DFT results

MgGa₂SiN₄ (I4̄2m, tetragonal) was studied in r2SCAN, where its lattice contribution to the thermal conductivity along a at room temperature (Boltzmann transport, r2SCAN functional) equals 88.98 W/(m·K), its lattice thermal cond. κ_latt ∥ b (T = 300 K, r2SCAN, Boltzmann eq.) equals 88.98 W/(m·K), its lattice thermal conductivity along the c axis at room temperature (BTE, r2SCAN) equals 80.96 W/(m·K), its cutoff MFP giving half of the total lattice thermal conductivity at room temperature by the BTE with the r2SCAN meta-GGA equals 296.9 nm, its mean κ_lat at room temperature with no phonon–isotope scattering (r2SCAN phonon BTE) equals 92.22 W/(m·K) and its relative weight of four-phonon processes in the scattering of heat-conducting phonons at room temperature (r2SCAN Boltzmann transport) equals 2.0 %.

MgSc2Te4 (Fd-3m) was studied in r²SCAN+rVV10, where its ΔHf equals -1.32 eV per atom.